Y5Mg4Zr (P4/mmm) by DFT (r2SCAN) => heat of formation -0.05 eV atom⁻¹
Na3Y3PuSe8 (R-3m) by r²SCAN+rVV10 => heat of formation -1.89 eV atom⁻¹
K5PdAuO2 (P4/mmm) by r²SCAN+rVV10 => heat of formation -0.80 eV atom⁻¹
PuB4 (P4/mbm, no. 127) by DFT (r2SCAN) => heat of formation -0.60 eV atom⁻¹
Li3MnV4O12 (P1) by r²SCAN+U => heat of formation -2.38 eV atom⁻¹
K2Pt(CN)4Cl2 (P21/c) by DFT (r2SCAN) => heat of formation -0.33 eV atom⁻¹
La8Sb4AsTe3 (R-3m, no. 166) by r²SCAN+rVV10 => heat of formation -1.71 eV atom⁻¹
Na2LiNp3Se6 (C2/m) by r²SCAN+rVV10 => heat of formation -1.72 eV atom⁻¹
YSc4S5 (Immm, no. 71) by DFT (r2SCAN) => heat of formation -2.12 eV atom⁻¹
MgRh4Zn3 (R-3m) by DFT (r2SCAN) => heat of formation -0.45 eV atom⁻¹
PbReO4Cl (C2/m, no. 12) by r²SCAN+rVV10 => heat of formation -1.65 eV atom⁻¹
PdAg4Au4 (I4/mmm, no. 139) by DFT (r2SCAN) => heat of formation -0.09 eV atom⁻¹
La6CN2F3 (C2/m, no. 12) by DFT (r2SCAN) => heat of formation -2.08 eV atom⁻¹
MnNb2O6 (Pbcn) by r²SCAN+U => heat of formation -2.86 eV atom⁻¹
Ca3Ag2Zn4 (C2/m) by DFT (r2SCAN) => heat of formation -0.26 eV atom⁻¹
Ca2Zn3Al (Cm, no. 8) by DFT (r2SCAN) => heat of formation -0.33 eV atom⁻¹
Pd14CuAu (Amm2, no. 38) by DFT (r2SCAN) => heat of formation -0.01 eV atom⁻¹
Pb3Ga10GeO20 (C2/m, no. 12) by DFT (r2SCAN) => heat of formation -1.93 eV atom⁻¹
EuAmZr2O7 (Imma, no. 74) by DFT (r2SCAN) => heat of formation -3.54 eV atom⁻¹
PbVO(PO4) (P-1, no. 2) by r²SCAN+U => heat of formation -2.34 eV atom⁻¹
Mg2SnN (P63/mmc) by DFT (r2SCAN) => heat of formation -0.57 eV atom⁻¹
KGdAuSe3 (Cmcm) by r²SCAN+rVV10 => heat of formation -1.25 eV atom⁻¹
Ag7Se (Fm-3m, no. 225) by DFT (r2SCAN) => heat of formation 0.05 eV atom⁻¹
Tl2PbCuF6 (P-1, no. 2) by DFT (r2SCAN) => heat of formation -2.06 eV atom⁻¹